Simulation summary

| Formula | Space group | Theory | Remark | Result | expt. |
|---|---|---|---|---|---|
| Cu4In2MnTi | P4/mmm | r²SCAN | - | 450 nm reflectance 49 %; 550 nm reflectance 47 %; 633 nm reflectance 47 %; 650 nm reflectance 47 % | - |
| A-type dysprosium oxide | - | r²SCAN | 4f levels left out | slope of Eg versus pressure 12.2 meV/GPa; calculated band-gap deformation potential dE_g/d ln V -1.86 eV; calculated derivative of the smallest direct gap with respect to ln V -7.49 eV; incompressibility K 153 GPa | Dy2O3 (Mn2O3 type, Ia-3): bulk modulus = 150.62 GPa (polycrystal, 298 K, adiabatic, resonance) |
| Nb4Ru5Zn | P4/mmm | r²SCAN | - | shear modulus G 55.0 GPa; E 153 GPa; Poisson ratio (ν) 0.39; theoretical density 10.2 g/cm³; incompressibility K 231 GPa; universal anisotropic index 1.7 | - |
| CuNTi2V | P4/mmm | r²SCAN | - | density of states at the Fermi level 0.52 per eV per atom | - |
| Ba3Si2Zn2 | C2/m | r²SCAN | - | resistivity–mean free path product along the worst axis 56.1 ×10⁻¹⁶ Ω m² | - |
| CsCuI2Cl6 | P-1 | HSE | - | max abs(m) in Cu atomic spheres 0.52 μ_B; max abs(m) in I atomic spheres 0.12 μ_B | - |
| CuF6PbRb | Imma | r²SCAN | - | electron m* (∥ a) 1.9 m_e; electron mass parallel to the c-axis 28 m_e; me*[010] 36 m_e | - |
| AgCaGe2Ni | I-4m2 | r²SCAN | - | Ni 3d PDOS per atom integrated over occupied states 8.9; occupied Ni 3d band center relative to the Fermi level -1.60 eV; Ag 4d PDOS per atom integrated over occupied states 9.7; occupied Ag 4d band center relative to the Fermi level -5.75 eV; Ge 4s PDOS per atom integrated over occupied states 1.5; occupied Ge 4s band center relative to the Fermi level -8.97 eV | - |